Calculated properties

Crystal, Space group, Case, Method, Remark, Result
clean Ir(111) surface, -, "band of the antisymmetric C-H stretch of CH3 bonded to Si (4 modes per cell) at the reacting site after the step SiMe3* → SiMe2* + Me* (earlier: SiMe3(NMe2) dissociates at its bond to NMe2), cell covering 1.0 square nanometres", rev-vdW-DF2, such values missed their lab check in r2SCAN+rVV10; the product may have lower forms, intensity-weighted mean harmonic frequency 2979 cm^-1
"thermal ALD of NiSi on Ni/Si-terminated NiSi(010) (axes b < a < c) from Ni(Me-amd)2, then SiH4, then H2", -, "doses: 10 Pa for 2 s then 100 Pa for 10 s then 100 Pa for 10 s, with 5 s purges, Me-amd: N,N'-dimethylacetamidinate", a mean-field microkinetic model on optB88-vdW//rev-vdW-DF2 (worse than guessing on published processes), "this model missed its lab check; growth from the precursor alone may be false; the precursor already loosens a ligand as it lands; the model has no sink for the precursor's carbon, so any that stays limits growth; saturation is unsure, as dense layers rebuild the surface; no growth of NiSi, with solid Si3N4 favoured; that may be false, as this functional puts deposition too far uphill", net growth per cycle (GPC) of Ni at 100 °C 0.082 atoms/nm²; net growth per cycle (GPC) of Si at 100 °C 0.17 atoms/nm²
"freestanding Hf₀.₅Zr₀.₅O₂ membrane with (100) faces and 6 cation layers, derived from the antipolar orthorhombic Pbca polymorph", -, "indexed using lattice parameters 10.0, 5.2 and 5.1 Å, alternating planes of hafnium and zirconium, uptake of 1 HF per 27 Å² cell on each face", HSE06 on r2SCAN+rVV10 geometries, not checked against measurements; the bare film is only metastable; sensitive to the arrangement of H, "IE shift vs. bare film (from bulk Ev, avg. of both faces) 0.46 eV"
hydrogenated amorphous silicon carbide (SiC:H) with 42% H (modelled as Si40C44H60), -, "reaction Si-C + CH3OH → Si-OCH3 + H-C of one molecule with one Si-C bond, at one 1.89 Å bond picked for a low product, with the attacked Si bonded to 4 C, and the leaving C to 1 H and 3 Si at angles of 84°, 113° and 116° to the bond", r2SCAN on r2SCAN+rVV10 geometries, the same calculation in r2SCAN+rVV10 missed its lab check on reaction energies; the glass is a bond-switching model, "energy of reaction from the separated gas molecule and glass, negative when energetically favored -1.29 eV"
amorphous In-Ga oxide (In:Ga = 1:2), -, "In atom (bonded to 6 O; 4.00 Å from the defect) at an O vacancy holding one H (charge -1; as H on metal; the missing O was bonded to 1 In and 2 Ga; nearest metals Ga at 1.7 Å, Ga at 1.9 Å, In at 2.2 Å, In at 3.2 Å and Ga at 3.5 Å)", r2SCAN, "not checked against measurements; a learned potential made the glass; the structure isn't a minimum in HSE06; metals trap two of the electrons, and in HSE06 such forms are almost never as stable as charge +1; without the cell's charged background, about 0.2 eV higher per unit of positive charge; with the core hole its sign may differ", initial-state In 1s core-level shift (CLS) from the mean In binding energy in the defect-free film -0.33 eV; defect-induced initial-state shift in the In 1s binding energy of the same atom 0.23 eV
Ge vacancy near the interface of pseudomorphic Si on Si0.75Ge0.25(001), -, "2.1 Å from interface 1 on the Si₀.₇₅Ge₀.₂₅ side, site with 4 Si neighbors", r2SCAN, one site in one model; one charge is only metastable; a nearby site is lower; a lower state of another sort isn't counted; the same calculation in HSE06 missed its lab check, +1/0 trap level above the Si₀.₇₅Ge₀.₂₅ valence band edge -0.08 eV
Mo3Si, Pm-3n, "free-standing 0.96 nm diameter [100] nanowire, 24 atoms per repeat, as Mo18Si6", r2SCAN, "magnetic here, unlike the bulk, perhaps spuriously", average change in bond distances from the unrelaxed bulk cut to the optimized geometry -2.4 %; maximum transverse internuclear separation d_max in the wire 8.4 angstrom
"rearranged form of amorphous InGaZnO4 with OH, then modified (OH replaced by Cl: 5.2 per nm²)", -, "recoil ejection of GaCl from the surface, kick along the outward normal to the group GaCl as a whole with ligands that it shared with its neighbours, which has 3 Ga-O and 1 Cl-In bonds to the surface and whose Ga lies 3.27 Å below the highest atom, 1.16 nm² cell at 0 K, one trajectory after a recoil of 15.49 eV", r2SCAN molecular dynamics, a learned potential made the glass, magnetic moment summed over the atomic spheres of the GaCl at 10.3 fs 0.00 μ_B; magnetic moment summed over the atomic spheres of the GaCl at 20.8 fs 0.00 μ_B; magnetic moment summed over the atomic spheres of the GaCl at 32.8 fs 0.26 μ_B; magnetic moment summed over the atomic spheres of the GaCl at 46.3 fs 0.54 μ_B; magnetic moment summed over the atomic spheres of the GaCl at 61.3 fs 0.55 μ_B; magnetic moment summed over the atomic spheres of the GaCl at 79.3 fs 0.54 μ_B
crystalline InGaZnO₄ (R3m) containing 4.9×10²⁰ cm⁻³ of substitutional W on 4% of the Ga positions, -, "Ga, Zn in separate layers, ordered array of neutral dopants, undoped-host r2SCAN cell, site point group 3m, SOC off", r2SCAN, "not checked against measurements; another form is close in energy, and other methods may prefer it", "doping-induced valence band edge shift (aligned at the host cores) -0.016 eV; spectral weight retained by the valence band edge 96 %; percentage contribution of tungsten to the valence band maximum (VBM) 0.1 %; difference in valence band edge energy between spin channels (minority minus majority) 0.004 eV; change in CBM energy due to doping, with the host atom cores as reference 0.003 eV; Bloch spectral weight of the CB edge 99 %"
interstitial N at the coincidence interface of tetragonal MoSi2(110) with β-Si3N4(0001), -, "one solute atom per 0.53 nm², matched at 3:1 surface cells, rotated by 29.9°, Si3N4 strained by 3.1% and 2.8%", r2SCAN, "this method missed its lab check; an idealized interface, with no sites tried inside the Si3N4; the fracture surfaces are metastable; holds only for this coverage, as the guest rebuilds the face; includes a transfer of charge that parted faces wouldn't have", "change in ideal work of separation per segregant atom, Rice-Wang thermodynamic model, segregant on the Si₃N₄ fracture surface (negative if embrittling) 2.10 eV; change in work of separation per unit area, solute on the Si₃N₄ fracture surface 0.63 J m-2"
"adsorption structure of PH₃ on bare, non-hydroxylated m-ZrO₂(001)", -, "molecular adsorption, coverage 0.93 nm⁻²", rev-vdW-DF2//r2SCAN+rVV10, "not checked against measurements; the surface is metastable, as it has a lower form", adsorption energy E_ads (negative = exothermic) -0.76 eV
Zr adatom on free-standing single-layer 1T-PtSe₂ with a V_Pt monovacancy, -, -, rev-vdW-DF2 on r2SCAN+rVV10 geometries, the same calculation in r2SCAN+rVV10 missed its lab check; may not be converged; the atom pulls one of the sheet's from its place, "ETS − E_free atom for penetration through the sheet -6.30 eV; energy difference between the penetration transition state and an adatom on the pristine sheet, positive if the transition state is higher -2.24 eV"
amorphous In-Ga-Zn-O (In:Ga:Zn = 10:1:1), -, "O atom (bonded to 3 In and 1 Ga; to 2 In and 1 Ga without the defect; 3.77 Å from the defect) at interstitial H (charge +1; as a hydroxyl; nearest metals Ga at 2.4 Å, In at 2.6 Å, In at 2.8 Å, In at 2.9 Å and Zn at 3.2 Å)", LAK on r2SCAN geometries, such values missed their lab check; a learned potential made the glass; includes a lasting rearrangement of the glass, nuclear quadrupole coupling constant C_Q of ¹⁷O -2.55 MHz
Al(C2H5)3 adsorbed on Al/Sc-terminated Al3Sc(111) precovered with 2.5 (Cp) per nm², -, 2.03 nm² cell, r2SCAN+rVV10//rev-vdW-DF2, the same calculation in rev-vdW-DF2 missed its lab check on clean surfaces; the surface itself rearranges; the clean surface's cell may differ in width, shift in adsorption energy vs. the clean surface (positive if weaker) 0.35 eV
the reaction cyclo[CH(SiI2)CHCHCHCH]* → cyclo[CH(SiI)CHCHCHCH]* + I* on Si-terminated C49-TiSi2(021) (axes a < c < b), -, -, rev-vdW-DF2, -, "stretched Si-I bond length in the TS geometry (bond breaking) 2.71 angstrom; rigid-slab imaginary frequency at the first-order saddle point, given as a positive number 29 cm^-1; q_ads(TS), net Bader charge -1.39 e; E_ZPE(TS) − E_ZPE(IS) 0.01 eV"
amorphous In-Ga-Zn-O (In:Ga:Zn = 1:2:1), -, "O atom (bonded to 1 In and 2 Ga; 2.86 Å from the defect) at interstitial H (charge -1; as a hydroxyl; nearest metals In at 2.6 Å, In at 2.6 Å, Ga at 2.7 Å, Ga at 2.8 Å and Ga at 3.0 Å)", r2SCAN, "such values missed their lab check; a learned potential made the glass; metals trap two of the electrons, and in HSE06 such forms are almost never as stable as charge +1; includes a lasting rearrangement of the glass", nuclear quadrupole coupling constant C_Q of ¹⁷O 4.48 MHz; quadrupole asymmetry parameter η 0.43
polar orthorhombic (Pca21) HfO₂ with La on 6.25% of the cation sites and Nb on 6.25% of the cation sites, -, "+2% biaxially strained (001) film, disorder represented by a single Hf₂₈La₂Nb₂O₆₄ SQS, concerted polarization flip, polar and spacer layers exchanging roles", r2SCAN, the same calculation in r2SCAN+rVV10 missed its lab check; real films switch at far lower fields, "intrinsic coercive field from the maximum slope of the switching path, forward 22.5 MV/cm; intrinsic Ec from the steepest slope of the path (backward) 22.5 MV/cm"
SiH₃Cl(a) → SiH₂Cl(a) + H(a) on Si-terminated TaSi₂(10-12) predosed to a coverage of 7.9 Br atoms/nm², -, 1.53 nm² of surface per periodic cell, optB88-vdW//rev-vdW-DF2, the same calculation in rev-vdW-DF2 missed its lab check on clean surfaces' barriers; the layer has a lower arrangement that the search missed; the surface itself rearranges; may include a further rebuilding of the surface; it binds differently on the clean surface, "transition-state destabilization relative to the clean surface, both energies referenced to the gas (positive = less stable) 1.68 eV"
surface reaction N₂H₄(ads) → 2 NH₂(ads) on Rh(111) with CO preadsorbed at a coverage of 9.9 nm⁻², -, 1.01 nm² of surface per periodic cell, harmonic transition-state theory on optB88-vdW//rev-vdW-DF2, the same calculation in rev-vdW-DF2 missed its lab check on clean surfaces' barriers; any barrier to entering the layer is left out, "log10(sr) at 300 °C, with sr the reactive sticking coefficient without blocking by the layer 0.0"
amorphous In-Ga-Zn-O (In:Ga:Zn = 4:1:1), -, "O atom (bonded to 1 In, 1 Ga and 1 Zn; 3.29 Å from the defect) at an O vacancy holding two H (charge +2; as one H on metal and a hydroxyl; the missing O was bonded to 3 In and 1 Zn; nearest metals In at 2.1 Å, In at 2.3 Å, Zn at 2.3 Å, In at 2.6 Å and Ga at 3.3 Å)", r2SCAN, "not checked against measurements; a learned potential made the glass; without the cell's charged background, about 0.2 eV higher per unit of positive charge; with the core hole its sign may differ", initial-state O 1s core-level shift (CLS) from the mean O binding energy in the defect-free film 0.16 eV; defect-induced initial-state shift in the O 1s binding energy of the same atom 0.06 eV
amorphous In-Ga-Zn-O (In:Ga:Zn = 5:1:6), -, "O atom (bonded to 1 In and 3 Zn; 2.79 Å from the defect) at interstitial H (charge -1; as H on metal; nearest metals Zn at 1.6 Å, Zn at 1.7 Å, In at 3.1 Å, In at 3.4 Å and Zn at 3.4 Å)", LAK on r2SCAN geometries, such values missed their lab check; a learned potential made the glass; usually not the lowest form at this charge; includes a lasting rearrangement of the glass, nuclear quadrupole coupling constant C_Q of ¹⁷O 3.71 MHz
Al(CH3)3 adsorbed on Mo(110) precovered with 2.9 (CH3)3CN per nm², -, 1.75 nm² cell, rev-vdW-DF2, an adsorbed state may be short-lived, net QTAIM charge on the adsorbate -0.20 e; ΔΦ (after minus before adsorption) -0.02 eV; highest adsorbate normal-mode frequency (harmonic approximation) 3038 cm^-1
OSG network (SiCOH) of composition Si₂₂C₂₂O₃₃H₆₆ with as many CH3 groups as silicon atoms, -, "reaction Si-CH3 + CH3OH → Si-OCH3 + CH4 of one molecule with one Si-CH3 bond, transition structure for one typical scissile bond (originally 1.86 Å), attack at Si bearing 2 O and 2 C, leaving-group C attached to 3 H and 1 Si at 110°, 111° and 112° to the intact bond", r2SCAN+rVV10, the glass is a bond-switching model, "imaginary wavenumber ν̃‡ with the spectator glass atoms fixed 1040 cm^-1; Si–C distance (attacked atom to leaving atom) 2.21 angstrom; internuclear distance r between the attacked silicon and the oxygen of the attacking molecule 1.90 angstrom; O–H distance (O from the molecule, H the transferred atom) 1.28 angstrom; distance between the leaving C and the transferred H 1.33 angstrom"
Al(CH₃)Cl(a) → Al(CH₃)(a) + Cl(a) on the Ni(111) facet, -, -, rev-vdW-DF2, this method puts whole depositions too far uphill, "surface reaction energy ΔE, each adsorbate in its own cell -0.22 eV"